{"compound": "Cd4HgS4Se", "space_group": "P1, #1", "system": "Cl_S defect (site 4 of 4), on 1 of 16 sublattice sites", "method": "GGA-PBEsol", "substitutional energy [eV]": 0.05}
{"compound": "Fe2MnSnN", "space_group": "P4/mmm", "system": "Cu substituting for Fe, 1 in 12", "method": "WC", "remark": "doubtful: it includes the strain energy of another functional's geometry", "substitutional energy [eV]": 1.19}
{"compound": "Mg3Sc3Rh2", "space_group": "P-62m", "system": "Hf substituting for Sc, 1 in 9", "method": "r²SCAN", "substitutional energy [eV]": 0.24}
{"compound": "hexagonal β-CuCNS", "system": "Te_Cu defect, on 1 of 8 sublattice sites", "method": "MACE-MPA-0+D3(BJ) (machine-learned potential)", "substitutional energy [eV]": 1.70}
{"compound": "Ba2Mg6Ga3", "space_group": "P31m, #157", "system": "Si_Ga defect, on 1 of 9 sublattice sites", "method": "r²SCAN", "substitutional energy [eV]": -0.20}
{"compound": "ruthenia", "space_group": "Pa-3, #205", "system": "N_O defect, on 1 of 32 sublattice sites", "method": "MACE-MPA-0 (machine-learned potential)", "substitutional energy [eV]": 2.79}
{"compound": "Co2MoSi3", "space_group": "R3m, #160", "system": "Ge_Si defect (site 1 of 3), on 1 of 12 sublattice sites", "method": "GGA-PBEsol", "substitutional energy [eV]": 0.59}
{"compound": "Ta4Al2CN", "space_group": "P-3m1, #164", "system": "S_N defect, on 1 of 4 sublattice sites", "method": "MACE-MPA-0 (machine-learned potential)", "substitutional energy [eV]": 1.67}
{"compound": "BaPdZnSb2", "space_group": "Cmme", "system": "Pb substituting for Sb (4-fold site), 1 in 12", "method": "r²SCAN", "substitutional energy [eV]": 0.39}
{"compound": "Sc4ZnS2", "space_group": "P21/m, #11", "system": "P_S defect, on 1 of 8 sublattice sites", "method": "r2SCAN+D3(BJ)-ATM", "remark": "doubtful: it includes the strain energy of another functional's geometry", "substitutional energy [eV]": 1.11}
{"compound": "Mg3Cd3Zn2S8", "space_group": "P-4, #81", "system": "Li_Mg defect (site 1 of 2), on 1 of 6 sublattice sites", "method": "MS1", "remark": "doubtful: it includes the strain energy of another functional's geometry", "substitutional energy [eV]": 2.13}
{"compound": "enargite-type copper selenophosphate", "system": "Si_P defect, on 1 of 4 sublattice sites", "method": "PET-OMat-S (machine-learned potential)", "substitutional energy [eV]": -1.24}